First-principles data

When the removal of one surface atom as SiF4(g) on initially bare Si0.5Ge0.5(100), with buckled dimers (p(2×2)), after adsorbing 6.5 F per nm² (1.23 nm² cell) is calculated with RPBE//r²SCAN+rVV10 (remark: not checked against measurements; a rebuilt layer, which a real surface needn't reach; an upper bound; one random arrangement of the alloy), the energy required for removal at the least strongly held site found, any ligands being taken from the surface is 0.90 eV.

When the Mo + Pt system (two neutral atoms in free space) (lowest-energy state found, with respect to the isolated atoms) is calculated with scalar-relativistic ωB97M-V (remark: not checked against measurements), the interatomic potential energy U(r) at r = 0.8 Å is 682.4 eV, the interatomic potential energy U(r) at r = 0.9 Å is 405.4 eV and the interatomic potential energy U(r) at r = 1 Å is 244.5 eV.

We ran ωB97X-D3(BJ) on gaseous SnMe(vinyl)⁻ (doublet, anion of: methyl(vinyl)tin) and found that its zero-point energy EZP is 2.056 eV.

When an inhibitor layer of butanethiol (bound by BuSH + NH2* → C4H9S* + NH3) on a-Si₂N₂O (NH₂: 1.7 nm⁻², OH: 3.4 nm⁻², NH: 3.4 nm⁻²) (1.18 nm² supercell) is calculated with ωB97M-V//r²SCAN+rVV10 (remark: r2SCAN+rVV10 missed its lab check on layers' densities and losses; one patch of a glass that a learned potential made; the slab has a lower form; this layer may not form), the stepwise reaction energy per added molecule for a coverage increase from 0 to 0.8 molecules/nm² is -0.40 eV.

When gaseous ZrF4(NMe3) (name: tetrafluoro(trimethylamine)zirconium) is calculated with r²SCAN-D4//ωB97X-D3(BJ) (remark: not checked against measurements; the ion is at best metastable), the vertical detachment energy of the anion is 0.84 eV.

When the hydrolysis of the Si-Si bond in Si(SiH₃)₂(OH)-SiH₃ (a cluster model of silicon) in aqueous solution (pure water, 2 explicit water molecules added, direct reaction, no adduct formed) is calculated with ωB97M-V/SMD//B3LYP-D4 (remark: this method missed its lab check), the gas-phase electronic term ΔE‡_gas of the Gibbs energy of activation at 25 °C is 147.7 kJ mol⁻¹, the continuum solvation contribution to the Gibbs energy of activation at 25 °C is -77.4 kJ mol⁻¹, the zero-point component ΔE_ZPE of the Gibbs activation energy at 25 °C is 1.6 kJ mol⁻¹, the thermal enthalpy term in the activation free energy at 25 °C is -5.6 kJ mol⁻¹ and the entropy term (-TΔS) of the free energy barrier at 25 °C is 53.2 kJ mol⁻¹.

We ran PBE0-D3(BJ)//ωB97X-D3(BJ) on the gas-phase DEA channel Ir(SiH₃)(CO) + e⁻ → Ir(CO) + SiH₃⁻ (remark: not checked against measurements; includes a large, rough spin-orbit shift) and found that its 0 K thermochemical limit for the reaction is 1.50 eV.

When the conversion of Ta(NH)I₃* to Ta(HI)NI₂* on N-terminated ε-TaN(101̄1) is calculated with harmonic transition-state theory on RPBE//rev-vdW-DF2 (remark: only an estimate, as no saddle converged; a reactant or product has no intact minimum), the 300 °C reverse rate constant, log10(k/s⁻¹) is 11.2.